At the r2SCAN+rVV10 level, SnZn₂P₂Te (space group I4̄m2) shows a ρ of 5.04 g cm⁻³, an energy relative to competing phases of 16 meV/atom and a cohesive energy (E_coh) of 3.08 eV per atom.
At the r²SCAN level, Hg₄CaBa(202̄3) surface (space group P6/mmm) shows an E_surf of 0.60 J m-2.
At the r²SCAN level, AlCoO₃ (space group R3c) shows a formation enthalpy of -2.31 eV per atom.
According to r²SCAN, Be₄Si₁₁H₂₁ (space group P1̄) has a V/N of 15.4 Å^3/atom.
According to r²SCAN, Cu₂Cs₂GeSe₄(010) surface (space group Ibam) has an E_surf of 0.18 J m-2.
At the r2SCAN+rVV10 level, 3C-SiC (space group F4̄3m) shows a ρ of 3.23 g cm⁻³, an energy relative to competing phases of -324 meV/atom and a cohesive energy (E_coh) of 6.59 eV per atom. Measurements on it find a density of 3.17 g/cm³ (β, fcc) and a cohesive energy of 300 kcal/mol (β).
According to r²SCAN, wolframite-type NbScO₄ has an electronic dielectric permittivity εel (r2SCAN meta-GGA) of 4.98.
According to r2SCAN+rVV10, chalcopyrite ZnGeAs₂ (temperature: 300) has a lattice thermal conductivity κL in the c direction at 300 K from the phonon BTE with the r2SCAN functional of 21.14 W/m·K and a ΔκL/κL from natural to isotopically pure composition (r2SCAN+vdW, 300 K) of 2.9 %. When ZnGeAs2 (I-42d) is measured, the thermal conductivity is 10.5 W/(m K) (298 K).
According to r²SCAN, WMgYLiN₄ (space group I4̄) has a high-frequency relative permittivity of 6.04, a frequency of the lowest-lying optic mode at the zone centre of 139 cm^-1, a highest phonon frequency at Γ with the non-analytical term correction of 898 cm^-1 and a mean polar phonon frequency of 210 cm^-1.
According to r²SCAN, Al₂Pd₂Sr(001) surface (space group I4/mmm) has an E_surf of 0.92 J m-2.
According to r²SCAN, SnHfS₃(100) surface (space group P2₁/c) has an E_surf of 0.17 J m-2.
According to r²SCAN, Sc₃B₄O (space group R3̄m) has a V/N of 10.3 Å^3/atom.
At the HSE06, on the structure from r2SCAN+rVV10, of the electrons alone, at long wavelengths level, In₂BiTe₄ (space group I4/m) shows an optical anisotropy Δn of 0.266 and an optical refractive index of 3.271.
According to r²SCAN, the (01-12) surface of Y2InBi3 (space group P-3m1) has a work function of 4.16 eV.
According to rev-vdW-DF2, La₂O₂Te₅ (space group Cmcm) has a ρ of 6.34 g cm⁻³, an energy relative to competing phases of 102 meV/atom and an electronic density of states at the Fermi level N(EF) of 0.32 per eV per atom.
According to r2SCAN+rVV10, hexagonal Ge₅Sb₂Te₈ has a K0 of 41 GPa.
At the an optimally tuned hybrid (PBE-based) level, BeB2 (space group F-43m) shows a calculated Eg^dir − Eg (optimally tuned hybrid) of 0.23 eV, a tuned SR EXX fraction of 17.0 % and a WF spread Ω for the orbital used to tune the hybrid of 1.56 Å².
At the r2SCAN+rVV10 level, Bi₉Sb₄As₃ (space group R3m) shows a formation enthalpy of 0.00 eV per atom.
According to r2SCAN+rVV10, AgTe (space group Fm-3m) has a shear modulus μ of 20 GPa and a Young's modulus E of 56 GPa.
At the r²SCAN level, Ru5Si3 (space group Pbam) shows a K0 of 268 GPa.
At the PBEsol level, the (102) surface of Sr2NbO4 (space group I4/mmm) shows an E_surf of 0.94 J m-2.
At the r²SCAN level, ZrSi2O6 (space group C2/c) (remark: without LO-TO splitting) shows a maximum zone-center phonon frequency (no LO-TO splitting) of 1110 cm^-1.
According to PBE0, Cs2ErAlO4 (space group I-4) (remark: 4f levels left out) has a calculated direct gap Eg^dir of 5.75 eV.
According to r²SCAN, CrGeTaN₄ (space group P4₁22) has a ρ of 8.05 g cm⁻³, an energy relative to competing phases of 15 meV/atom and a cohesive energy (E_coh) of 5.70 eV per atom.